Simulation summary

[r²SCAN+U] tetragonal Sr2CrO3Cl in P4/nmm: energy separation to the next valence band of the same spin = 0.00 eV
[r²SCAN+rVV10] CsIn2NpBr6 in R3: energy separation to the next valence band of the same spin = 0.11 eV, E_VBM − E_VBM(opposite spin) = 0.74 eV
[r²SCAN] monoclinic RbCr3S5 in C2/m: energy separation to the next valence band of the same spin = 0.00 eV
[r²SCAN+U] orthorhombic MgFeSnO4 in Imma: energy separation to the next valence band of the same spin = 0.00 eV
[r²SCAN] rhombohedral Rb2U3IrO12 in R-3m: energy separation to the next valence band of the same spin = 0.04 eV
[r²SCAN+U] K2Mn(SO4)F3 in Pbcn: energy separation to the next valence band of the same spin = 0.00 eV
[r²SCAN] RbCr5S8 in C2/m: energy separation to the next valence band of the same spin = 0.09 eV
[r²SCAN+rVV10] trigonal RbLiNpCl6 in P-31c: energy separation to the next valence band of the same spin = 0.00 eV, E_VBM − E_VBM(opposite spin) = 1.17 eV
[r²SCAN] orthorhombic BaCu2(PO4)2·H2O in P212121: energy separation to the next valence band of the same spin = 0.00 eV
[r²SCAN+U+rVV10] trigonal TlBiNiCl6 in P312: energy separation to the next valence band of the same spin = 0.08 eV
[r²SCAN] Li4BiCuO6 in C2: energy separation to the next valence band of the same spin = 0.00 eV
[r²SCAN+rVV10] Ba2FeS3 in Pnma: energy separation to the next valence band of the same spin = 0.00 eV
[r²SCAN+rVV10] monoclinic KLiPuCl5 in C2/c: energy separation to the next valence band of the same spin = 0.00 eV, E_VBM − E_VBM(opposite spin) = 2.49 eV
[r²SCAN] monoclinic Na2Ca2NpO6 in C2/m: energy separation to the next valence band of the same spin = 0.88 eV, E_VBM − E_VBM(opposite spin) = 0.74 eV
[r²SCAN+U] rhombohedral CsMn(NO2)3 in R3: energy separation to the next valence band of the same spin = 0.00 eV
[r²SCAN+U] monoclinic Ca2CoWO6 in C2/m: energy separation to the next valence band of the same spin = 0.09 eV
[r²SCAN] monoclinic BaRhNbO6 in C2: energy separation to the next valence band of the same spin = 0.01 eV
[r²SCAN] tetragonal FrZnF4 in I4/mcm: energy separation to the next valence band of the same spin = 0.00 eV
[r²SCAN] cubic AlNpF6 in Fm-3m: energy separation to the next valence band of the same spin = 0.00 eV
[r²SCAN] orthorhombic CsAgAlF6 in Pnma: energy separation to the next valence band of the same spin = 0.00 eV
[r²SCAN+rVV10] monoclinic KLiNpSe3 in P21/m: energy separation to the next valence band of the same spin = 0.05 eV
[r²SCAN] La2MnO2Se2 in P-4m2: energy separation to the next valence band of the same spin = 0.00 eV
[r²SCAN+rVV10] Cs3Ca2NpSe6 in C2/m: energy separation to the next valence band of the same spin = 0.06 eV
[r²SCAN+rVV10] monoclinic RbCeTiS4 in P21/m: energy separation to the next valence band of the same spin = 0.00 eV, E_VBM − E_VBM(opposite spin) = 1.32 eV